Simulation summary

TiMn3Ag2O8 [Cmc21]; PBE+U; largest local magnetic moment (spin contribution) 3.940 μB
intermetallic Eu2CdZn [P4/mmm], at 2 GPa; r2SCAN; largest local magnetic moment (spin contribution) 6.504 μB
barium monoferrite (BaFe2S4); LDA; largest local magnetic moment (spin contribution) 2.540 μB
PbAl2TiO6 [P-3m1]; HSE06; largest local magnetic moment (spin contribution) 0.227 μB
sodium magnesium nickel fluoride Na4MgNi3F12 [Cmmm]; r2SCAN; largest local magnetic moment (spin contribution) 1.770 μB
Ba2NiSi2O7 [P21212]; r2SCAN; largest local magnetic moment (spin contribution) 1.700 μB
Mn1 N2 Si1 [Pna21]; LDA; largest local magnetic moment (spin contribution) 4.098 μB
sodium manganese chloride Na2MnCl4 [Pbam], -1.5% uniaxial strain along [001]; PBE; largest local magnetic moment (spin contribution) 4.463 μB; E_strain 0.681 meV/atom; axial stress under uniaxial loading (tensile positive) -0.575 GPa